Simulation summary

Task: estimate the ωB97M-V//ωB97X-D3(BJ) result for the gas-phase reaction Hf(N(CH3)2)4 + SiH3NHSiH3 → Hf(N(SiH3)2)(N(CH3)2)3 + HN(CH3)2 (second reactant: a molecular model of an imide bridge; surface modeled: silicon nitride) (remark: not checked against measurements).
Answer: activation enthalpy at 298 K (from separated reactants, singlet path) -13.5 kJ/mol

Task: estimate the CCSD(T)//PBE0-D3(BJ) result for the gas-phase reaction B(tBu)Cl2 → BHCl2 + Me2C=CH2 (remark: the same calculation in ωB97M-V missed its lab check).
Answer: activation enthalpy at 298 K (one step) 175.8 kJ/mol

Q: What does CCSD(T)//PBE0-D3(BJ) give for the gas-phase reaction GaMe2(iBu) → GaHMe2 + Me2C=CH2 (remark: the same calculation in ωB97M-V missed its lab check)?
A: The activation enthalpy at 298 K (one step) is 125.2 kJ/mol.

Q: What does ωB97M(2)//PBE0-D3(BJ) give for the gas-phase reaction MoF5 + SiH4 → MoHF4 + SiH3F (remark: not checked against measurements)?
A: The activation enthalpy at 298 K (one step, from separated reactants) is 48.3 kJ/mol.